Simulation summary

* the aqueous oxidation of the Ge-Ge bond of GeH2(GeH3)-GeH3 (a cluster model of germanium) by H2O2, 3 further explicit waters, etchant at 1 mol/L, one-step oxidation: ωB97M-V/SMD//B3LYP-D4 (remark: this method missed its lab check; the change with temperature is unreliable; B3LYP-D4 and ωB97M-V disagree, so the saddle may be misplaced; probably too high, as this functional overestimates saddles with a long O-O bond; ωB97M-V's barriers for Ge and SiGe are far above those from measured etch rates) maximum Gibbs energy rise from the reactants or any minimum to a later transition state at 80 °C 189.1 kJ mol⁻¹, per-bond log10 TST rate (rate in s⁻¹) for 1 M etchant at T = 80 °C -15.1
* reaction with liquid water that breaks the Sn–N bond in a Sn(OH)₃-NHSn(OH)₃ cluster representing the oxidized surface of tin nitride, microsolvated by 3 additional waters, hydrolysis in pure water: ωB97M-V/SMD//B3LYP-D4 (remark: this method missed its lab check; the change with temperature is unreliable; the metal has fewer neighbors than in many solids, so may react far more easily than its film; the metal may hold too few waters; ωB97M-V's barriers on metals are below measured ones; forms with a further bridge, which can be much lower, were left out) maximum Gibbs energy rise from the reactants or any minimum to a later transition state at 80 °C 50.6 kJ mol⁻¹, log10 of the Eyring rate constant per bond (s⁻¹) in pure water at 80 °C 5.4, maximum Gibbs energy rise from the reactants or any minimum to a later transition state at 160 °C 50.5 kJ mol⁻¹, log10 of the Eyring rate constant per bond (s⁻¹) in pure water at 160 °C 6.9
* aqueous cleavage of the In-O bond of [In(OH)3-OSi(OH)3]⁻ (a cluster model of a silicate of In) by water, microsolvated by 3 additional waters, hydrolysis in pure water: ωB97M-V/SMD//B3LYP-D4 (remark: this method missed its lab check; the change with temperature is unreliable; the metal has fewer neighbors than in many solids, so may react far more easily than its film; the metal may hold too few waters; ωB97M-V's barriers on metals are below measured ones; forms with a further bridge, which can be much lower, were left out) maximum Gibbs energy rise from the reactants or any minimum to a later transition state at 80 °C 32.9 kJ mol⁻¹, log10 of the Eyring rate constant per bond (s⁻¹) in pure water at 80 °C 8.0, maximum Gibbs energy rise from the reactants or any minimum to a later transition state at 160 °C 49.1 kJ mol⁻¹, log10 of the Eyring rate constant per bond (s⁻¹) in pure water at 160 °C 7.0
* aqueous cleavage of the Al-O bond of Al(OH)2(H2O)-OSi(OH)3 (a cluster model of a silicate of Al) by acetic acid, 1 M etchant, 3 more waters treated explicitly, bond from the metal to the incoming group forms first: ωB97M-V/SMD//B3LYP-D4 (remark: this method missed its lab check; the change with temperature is unreliable; the metal has fewer neighbors than in many solids, so may react far more easily than its film; the metal may hold too few waters; ωB97M-V's barriers on metals are below measured ones; forms with a further bridge, which can be much lower, were left out) Gibbs energy of activation at 80 °C taken as the largest increase from the reactants or any preceding minimum on or off the reaction path 44.3 kJ mol⁻¹, per-bond log10 TST rate (rate in s⁻¹) for 1 M etchant at T = 80 °C 6.3
* aqueous cleavage of the Si-N bond of Si(NH2)2-NH in the ring Si(NH2)2NH(SiH2NH) (a cluster model of silicon nitride) by water, +3 explicit H2O, pure H2O, associative: ωB97M-V/SMD//B3LYP-D4 (remark: this method missed its lab check; the change with temperature is unreliable; ωB97M-V's Si-N barriers are far below those from measured etch rates) maximum Gibbs energy rise from the reactants or any minimum to a later transition state at 80 °C 82.5 kJ mol⁻¹, log10 of the Eyring rate constant per bond (s⁻¹) in pure water at 80 °C 0.7, maximum Gibbs energy rise from the reactants or any minimum to a later transition state at 160 °C 95.8 kJ mol⁻¹, log10 of the Eyring rate constant per bond (s⁻¹) in pure water at 160 °C 1.4
* hydrolytic Si–N scission by the acid H₃O⁺(aq) in a Si(NHSiH₃)₂F-NHSiH₃ cluster representing silicon nitride, 3 extra explicit H2O, [etchant] = 1 M, associative pathway: ωB97M-V/SMD//B3LYP-D4 (remark: this method missed its lab check; the change with temperature is unreliable; ωB97M-V's Si-N barriers are far below those from measured etch rates) maximum Gibbs energy rise from the reactants or any minimum to a later transition state at 80 °C 56.7 kJ mol⁻¹, per-bond log10 TST rate (rate in s⁻¹) for 1 M etchant at T = 80 °C 4.5, maximum Gibbs energy rise from the reactants or any minimum to a later transition state at 160 °C 72.9 kJ mol⁻¹, per-bond log10 TST rate (rate in s⁻¹) for 1 M etchant at T = 160 °C 4.2
* aqueous-phase scission of the scandium–nitrogen bond in Sc(OH)₂(H₂O)-NHSc(OH)₂(H₂O) (a molecular model for ScN) by the OH⁻ ion, 3 extra explicit H2O, [etchant] = 1 M, hydrolysis pathway: ωB97M-V/SMD//B3LYP-D4 (remark: this method missed its lab check; the change with temperature is unreliable; the metal has fewer neighbors than in many solids, so may react far more easily than its film; the metal may hold too few waters; ωB97M-V's barriers on metals are below measured ones; forms with a further bridge, which can be much lower, were left out) maximum Gibbs energy rise from the reactants or any minimum to a later transition state at 80 °C 45.0 kJ mol⁻¹, per-bond log10 TST rate (rate in s⁻¹) for 1 M etchant at T = 80 °C 6.2
* the aqueous cleavage of the Hf-O bond of Hf(OH)3-OSi(OH)3 (a cluster model of a silicate of Hf) by F⁻, 3 further explicit waters, etchant at 1 mol/L, a path on which the metal first binds the new group: ωB97M-V/SMD//B3LYP-D4 (remark: this method missed its lab check; the change with temperature is unreliable; the metal has fewer neighbors than in many solids, so may react far more easily than its film; the metal may hold too few waters; ωB97M-V's barriers on metals are below measured ones; forms with a further bridge, which can be much lower, were left out) maximum Gibbs energy rise from the reactants or any minimum to a later transition state at 80 °C 54.6 kJ mol⁻¹, per-bond log10 TST rate (rate in s⁻¹) for 1 M etchant at T = 80 °C 4.8